Computed values

HSE06 hybrid DFT predicts that the (112̄0) trigonal Al2 Eu1 Ge2 surface [P3̄m1] (d_slab = 8.4 Å) has an ionization potential of 3.6 eV.

r2SCAN+rVV10 gives the neutral Ge_Sc defect (site 3 of 3) in triclinic Ge1 Sc5 Se5 [P1̄] (33 atoms per supercell, pure elements as reference) (remark: doubtful: it includes the strain energy of another functional's geometry) a formation energy of 4.0 eV.

HSE06+D3 predicts that monoclinic Mo1 S6 Sn1 W1 [Cm] has a mean spacing of the layers of 6.234 Å.

DFT (PBEsol) predicts that the (11-20) surface of VNiGa [P63/mmc] (4.1 Å film) has a work function of 5.0 eV.

SevenNet-0 (machine-learned potential) predicts that the neutral V_Pd defect (site 1 of 3) in orthorhombic Cr1 Pd3 [Fmmm] (32-atom host supercell, Pd-rich regime) has a formation energy of 1.3 eV.

DFT (PBEsol) gives the (100) monoclinic Cd1 O2 Sn1 surface [P2₁/m] (d_slab = 11.9 Å) an electron affinity of 3.3 eV.

DFT-LDA gives monoclinic Al5 Ga1 Se6 [Cm] a calculated band gap of 0.9 eV.

r2SCAN+rVV10 gives the Sb_Zn defect (next to 1 Se and 3 Te) in trigonal Mg1 Se2 Te2 Zn3 [P3m1] (1 of 12 replaced) (remark: doubtful) a net spin moment of the cell of 0.333 μB and a largest spin moment on one atom of 0.107 μB.

rev-vdW-DF2 gives Hg substituting for Ga in Mg3Ga [Pmmn] (1 in 8) a density of states within about 0.4 eV of the Fermi level of 0.382 states/eV per atom.

r2SCAN meta-GGA gives a neutral Rh vacancy in Ta3V3Rh2 [R32] (32-atom cell) a density of states within about 0.4 eV of the Fermi level of 0.919 states/eV per atom.

HSE06 hybrid DFT predicts that monoclinic Al2 As8 Ga5 In1 [C2] has a hole mass (harmonic mean over directions) of 0.163 m_e and an energy of mixing from In3AlAs4 and Ga3AlAs4 in the I-42m structure of 7.283 meV/atom.

DFT (PBEsol) gives rhombohedral Cs3 F6 Ga1 [R3̄] an elastic constant C11 of 43.64 GPa, an elastic constant C12 of 31.31 GPa, an elastic constant C13 of 25.58 GPa, an elastic constant C33 of 46.06 GPa and an elastic constant C44 of 7.36 GPa.

HSE06 hybrid DFT predicts that the (101) tetragonal Ga1 Zn1 Zr4 surface [P4/mcc] (d_slab = 6.1 Å) (remark: doubtful: it includes the strain energy of another functional's geometry) has a surface energy of 1.8 J/m².

DFT (PBEsol) gives the (100) tetragonal Se4 Sn1 Y5 surface [I4/m] (d_slab = 13.7 Å) a surface energy of 0.8 J/m².

HSE06 hybrid DFT gives tetragonal Pd4 Zn5 Zr1 [P4/mmm] a density of states within about 0.2 eV of the Fermi level of 0.316 states/eV per atom.

DFT (PBEsol) predicts that the neutral V_Rb defect in rhombohedral Ca1 Cl3 Rb1 [R3c] (30 atoms per supercell, pure elements as reference) has a formation energy of 5.4 eV.

r2SCAN meta-GGA gives the neutral La_Pt defect (4-fold site) in tetragonal As4 La2 Pt3 Ru1 [P4̄m2] (supercell of 30 atoms) a density of states within about 0.4 eV of the Fermi level of 0.417 states/eV per atom.

rVV10 predicts that the W_Mo defect in trigonal Mo1 Se2 Te2 V1 [P3m1] (1 of 4 replaced) has a substitution energy of 0.5 eV.

DSH gives Cu substituting for Ca in Ca3PBr3 [Pm-3m] (8.33% Cu) (remark: doubtful) a calculated widest gap near the Fermi level of 3.106 eV.

r2SCAN+D4 gives a nanosheet of trigonal Ga1 In1 Se2 [P3m1] (number of layers: 3) (remark: doubtful) an ionization potential of 5.6 eV.

r2SCAN meta-GGA gives the neutral V_Al defect (next to 2 As and 2 P) in tetragonal Al3 As4 In2 P1 [I4̄m2] (30 atoms per supercell, pure elements as reference) a formation energy of 4.9 eV.

DFT-LDA gives a neutral O vacancy in BaSr2AlO [Pmmm] (30-atom cell) a density of states within about 0.4 eV of the Fermi level of 0.732 states/eV per atom.

r2SCAN+rVV10 gives a neutral H interstitial in MgZn2O3 [P-3m1] (48-atom cell, from the pure elements) (remark: doubtful) a formation energy of 2.7 eV.

r2SCAN meta-GGA gives P substituting for Ge (site 2 of 7) in SnGe11 [R3] (1 in 44) (remark: doubtful) a substitution energy of 0.6 eV.